Calculated properties

Calculations on TaNbNiP (space group P21/m) with DFT (r2SCAN) yield a ρλ product along the least favorable axis of 24.4 ×10⁻¹⁶ Ω m².
Calculations on hexagonal Ga2Sc (space group P6/mmm, no. 191) with DFT (r2SCAN) yield a ρλ product along the least favorable axis of 16.3 ×10⁻¹⁶ Ω m².
With DFT (r2SCAN), we obtain for monoclinic Al7Co2Mn2 (space group C2/m, no. 12) a ρλ product along the least favorable axis of 58.2 ×10⁻¹⁶ Ω m².
Calculations on Mg2AuZn (space group P4/mmm) with DFT (r2SCAN) yield a ρλ product along the least favorable axis of 9.74 ×10⁻¹⁶ Ω m².
With DFT (r2SCAN), we obtain for tetragonal Ni5SiB (space group P4/mmm, no. 123) a ρλ product along the least favorable axis of 12.1 ×10⁻¹⁶ Ω m² and a transport spin polarization of -8 %.
With DFT (r2SCAN), we obtain for SrCa3Ag4 (space group Pmm2) a ρλ product along the least favorable axis of 23.1 ×10⁻¹⁶ Ω m².
With DFT (r2SCAN), we obtain for orthorhombic Al4CuY3 (space group Pmmn, no. 59) a ρλ product along the least favorable axis of 29.0 ×10⁻¹⁶ Ω m².
Calculations on tetragonal Zn4Pd3MgLa2 (space group P-4m2, no. 115) with DFT (r2SCAN) yield a ρλ product along the least favorable axis of 28.1 ×10⁻¹⁶ Ω m².
With DFT (r2SCAN), we obtain for ZrGaSi (space group Cmcm) a ρλ product along the least favorable axis of 19.8 ×10⁻¹⁶ Ω m².
Calculations on monoclinic AuAg2Ba2 (space group C2/m, no. 12) with DFT (r2SCAN) yield a ρλ product along the least favorable axis of 36.2 ×10⁻¹⁶ Ω m².
Calculations on tetragonal Zn4AgPd5 (space group P4/mmm, no. 123) with DFT (r2SCAN) yield a ρλ product along the least favorable axis of 13.3 ×10⁻¹⁶ Ω m².
Calculations on rhombohedral Zn2Rb3F9 (space group R-3c, no. 167) with DFT (r2SCAN) yield a ρλ product along the least favorable axis of 128 ×10⁻¹⁶ Ω m² and a transport spin polarization of -100 %.
With DFT (r2SCAN), we obtain for YRhGa3Ge (space group I4mm) a ρλ product along the least favorable axis of 49.5 ×10⁻¹⁶ Ω m².
With DFT (r2SCAN), we obtain for tetragonal GaHf2As3 (space group P-4m2, no. 115) a ρλ product along the least favorable axis of 58.5 ×10⁻¹⁶ Ω m².
Calculations on orthorhombic Zn8Pt2Ir (space group Immm, no. 71) with DFT (r2SCAN) yield a ρλ product along the least favorable axis of 23.4 ×10⁻¹⁶ Ω m².
Calculations on tetragonal InPt4Y2Ge3 (space group P-4m2, no. 115) with DFT (r2SCAN) yield a ρλ product along the least favorable axis of 15.5 ×10⁻¹⁶ Ω m².